Computed values

MgLaCuGa2(100) (No. 119), 4.3 Å thin film; SG4 (remark: doubtful: it includes the strain energy of another functional's geometry); surface energy 1.17 J/m2
Cu2ZrS3(001) (No. 12), 19.2 Å thin film; DFT-r2SCAN; surface energy 0.45 J/m2
Zr5TiZn6(010) (No. 65), 13.8 Å thin film; r²SCAN+rVV10; surface energy 2.05 J/m2
germanium carbide (GeC) (No. 187), (11-20) facet, 4.8 Å thin film; SG4 (remark: doubtful: it includes the strain energy of another functional's geometry); surface energy 1.89 J/m2
RbHS (R3m), (11-20) surface, 10.3 Å film; DFT-PBEsol (remark: doubtful: this method may have relaxed the cell to another structure than the given one); surface energy 0.19 J/m2
MgY2(001) (No. 63), 5.4 Å thin film; DFT-HSE06 (remark: doubtful: it includes the strain energy of another functional's geometry); surface energy 0.92 J/m2
ZrIrNiAl(110) (No. 216), 4.4 Å thin film; DFT (LDA) (remark: doubtful: it includes the strain energy of another functional's geometry); surface energy 2.07 J/m2
Sc3RhNi2(110) (No. 123), 8.9 Å thin film; BEEF-vdW (remark: doubtful: it includes the strain energy of another functional's geometry); surface energy 1.41 J/m2
SrScCuTe3(010) (No. 11), 8.4 Å thin film; r²SCAN+rVV10; surface energy 0.66 J/m2
Fr5HF4(110) (No. 87), 13.7 Å thin film; r²SCAN+D4+SOC; surface energy 0.26 J/m2
Ta5W4Ru(110) (No. 123), 9.0 Å thin film; DFT-r2SCAN; surface energy 3.07 J/m2
Cs2TcBr6(110) (No. 225), 11.1 Å thin film; r²SCAN+SOC (remark: doubtful: it includes the strain energy of another functional's geometry); surface energy 0.12 J/m2
Cs2AgIrCl6 (Fm-3m), (110) surface, 7.1 Å film; DFT-PBEsol; surface energy 0.25 J/m2
Ag7Cu(110) (No. 123), 10.1 Å thin film; PET-OMAD-S (machine-learned potential); surface energy 1.19 J/m2
cobalt distannide (CoSn2) (No. 140), (100) facet, 6.3 Å thin film; DFT-HSE06 (remark: doubtful: it includes the strain energy of another functional's geometry); surface energy 0.73 J/m2
TaNi7As2(100) (No. 139), 7.3 Å thin film; MACE-MPA-0 (machine-learned potential); surface energy 1.66 J/m2
tetragonal Heusler MnRh2Sb(100), 6.1 Å thin film; DFT-HSE06 (remark: doubtful: it includes the strain energy of another functional's geometry); surface energy 1.49 J/m2
Pd5Zn(10-10) (No. 189), 16.3 Å thin film; DFT-PBEsol; surface energy 1.97 J/m2
Sc4HfAl2(10-11) (No. 166), 8.2 Å thin film; DFT-r2SCAN; surface energy 1.57 J/m2
Ta2NbO6(100) (No. 136), 9.9 Å thin film; r²SCAN+D3(BJ); surface energy 1.59 J/m2
platinum silicide (PtSi) (No. 140), (110) facet, 11.6 Å thin film; MS-PBEl (remark: doubtful: it includes the strain energy of another functional's geometry); surface energy 0.92 J/m2
V2Ni3(001) (No. 63), 4.1 Å thin film; PBEsol+SOC; surface energy 2.47 J/m2
RbNaCdO2 (C2/c), (001) surface, 4.8 Å film; DFT-HSE06; surface energy 0.38 J/m2
Mn3Co4Ga(100) (No. 139), 4.0 Å thin film; r²SCAN+rVV10 (remark: doubtful: it includes the strain energy of another functional's geometry); surface energy 2.34 J/m2